| Crystal | Symmetry | Method | Conduction-band effective mass [mₑ] |
|---|---|---|---|
| rock-salt RbBr | Fm-3m | r2SCAN+rVV10 | 0.38 |
| Ba4 I2 N1 P1 | P2/m | r2SCAN+rVV10 | 0.52 |
| FrRh5S8 | C2/m | r²SCAN | 1.60 |
| C10H10Cl2N2O4 | P21/c | r2SCAN+rVV10 | 3.00 |
| Rb2 S2 | Immm | r2SCAN+rVV10 | 0.70 |
| C14H16N2O8Zn | P-1 | r2SCAN+rVV10 | 2.10 |
| CrNbO4 | I41md | r2SCAN+U | 2.70 |
| B3 Cd1 K1 O6 | C2/c | r²SCAN | 0.60 |
| Cl6 Cu1 K1 Pb1 | C2 | r2SCAN+rVV10 | 13.00 |
| C18H12N6 | P-1 | r2SCAN+rVV10 | 6.30 |
| C11H11BrO2S | Cc | r2SCAN+rVV10 | 4.90 |
| Mg1 Na1 O2 Rb1 | C2/c | r²SCAN | 0.38 |
| C4 Cd1 Fe3 O12 | P1 | r2SCAN+U | 0.90 |
| Cs2Pm2ZrSe6 | C2/m | r2SCAN+rVV10 | 0.70 |
| Li6Y(BO3)3 | P21/c | r²SCAN | 0.71 |
| F6 Mg1 Mn1 Ni1 | P-31c | r2SCAN+U | 17.00 |
| B2 Ca1 O6 Ti1 | R-3 | r²SCAN | 7.30 |
| H2 Lu1 N1 O5 | P21 | r2SCAN+rVV10 | 10.00 |
| Au1 F2 | Cmce | r2SCAN+rVV10 | 2.20 |
| Ca1 Cs1 O4 P1 | P21/m | r²SCAN | 0.51 |
| As1 In4 P3 | Amm2 | r2SCAN+rVV10 | 0.07 |
| Cl4 Ga1 Rb1 | Pnma | r2SCAN+rVV10 | 0.60 |
| Ag1 B2 Br8 Rb1 | R-3 | r2SCAN+rVV10 | 0.53 |
| Br8 Cu1 Ga2 Rb1 | P-3 | r2SCAN+rVV10 | 0.38 |
| Na5Ho4Si4O16F | I-4 | r²SCAN | 0.51 |
| MgMn4O8 | Pc | r2SCAN+U | 1.20 |
| As1 H2 Rb1 Zn2 | Cmcm | r²SCAN | 0.51 |
| Ag2 S2 Sr1 | I41/amd | r²SCAN | 0.38 |
| F2 Sr2 Te1 | I4/mmm | r²SCAN | 1.10 |
| Cl7 In2 Mn2 Tl1 | C2/m | r2SCAN+U+rVV10 | 0.63 |
| Cl4 Na3 Tl1 | Pmmm | r2SCAN+rVV10 | 0.63 |
| As2 K1 O7 Rh1 | P-1 | r²SCAN | 1.70 |